DFT results

K$_3$ZrTa$_2$O$_9$ [P$\bar{3}$m1, #164], neutral vacancy on the tantalum sublattice (V$_\text{Ta}$), 30 atoms per supercell, pure elements as reference by mBEEF (remark: doubtful: it includes the strain energy of another functional's geometry) → E$_{form}$ 19.07 eV
CdBiSb [P3m1, #156], (11$\bar{2}$0) surface, d$_{slab}$ = 12.8 Å by DFT-LDA → vacuum work function 4.52 eV
Y$_3$AlSe$_2$ [Immm, #71], (001) surface, d$_{slab}$ = 19.0 Å by r2SCAN meta-GGA → vacuum work function 2.71 eV
Hf$_3$Zr$_2$S$_2$Se$_8$ [Cm, #8], two-dimensional (2D) nanosheet, 2-layer by HSE06+D3(BJ) (remark: doubtful) → electron band mass 0.43 m_0
Cu$_2$TeSe$_3$ [Cc, #9], (010) surface, d$_{slab}$ = 17.1 Å by HSE12 → conduction band minimum below the vacuum level 4.34 eV
BaSnNb$_2$O$_8$ [P$\bar{1}$, #2] by RS-DDH → calculated widest DOS gap near the Fermi level E$_F$ 7.239 eV, calculated highest occupied to lowest unoccupied eigenvalue gap 7.239 eV
Zr$_4$SnSe$_5$Te$_5$ [P3m1, #156], phosphorus on the selenium site (P$_\text{Se}$) (site 5 of 5), 1 out of 20 by DFT-LDA → DOS within ~0.4 eV of E$_F$ 0.282 states/eV per atom
Mg$_2$GaGe [P2$_1$/m, #11], (010) surface, d$_{slab}$ = 7.9 Å by r2SCAN meta-GGA → surface energy per unit area 0.86 J/m2